Calculated properties

Crystal; Symmetry; Method; Theoretical monolayer bandgap E_g [eV]
MgSe (magnesium selenide); No. 166; HSE06; 4.18